First-principles data

reaction AlCpCl2* → AlCl2* + (Cp)* on Al-terminated D023-ZrAl3(110) | rev-vdW-DF2 (remark: this method puts whole depositions too far uphill) | reaction energy with each species adsorbed separately: 0.17 eV
H-transfer step from adsorbed Ni(C2H5)Cl to the Ni(111) surface, Ni(C2H5)Cl* → Ni(C2H4)Cl* + H* | optB88-vdW//rev-vdW-DF2 (remark: this method puts whole depositions too far uphill) | reaction energy with each species adsorbed separately: -0.33 eV
hydroxylated cubic bixbyite In2O3(111) with 3.4 bridging OH groups per nm², reaction O-H* + GaCl3 → O-GaCl2* + HCl (first ligand exchange), 1.78 nm² cell | ωB97M-V//r2SCAN+rVV10 (remark: not checked against measurements; other bonds change too) | reaction energy after desorption of the gaseous product, relative to the separated reactants: -1.10 eV | reaction energy excluding product desorption (separated reactants to adsorbed products): -1.25 eV | E_des (product): 0.15 eV
CH3CH2I* → C2H5* + I* on Ru(0001) at a MeCp precoverage of 1.9 nm⁻², 1.59 nm² cell | RPBE//rev-vdW-DF2 (remark: not checked against measurements) | reaction energy with each species adsorbed separately: -1.26 eV